Simulation summary

- free pair of neutral oxygen and strontium atoms, lowest-lying state found, central collision (b = 0), energy in the centre-of-mass frame: scalar-relativistic LDA (remark: not checked against measurements) apsis of the collision at 1000 eV 0.4265 Å, apsis of the collision at 3000 eV 0.2769 Å
- the gas-phase dissociative electron attachment e⁻ + Ga(CH2SiMe3)Cl2 → GaCl2⁻ + CH2SiMe3: ωB97M-V//ωB97X-D3(BJ) (remark: not checked against measurements) 0 K thermochemical limit for the reaction 0.18 eV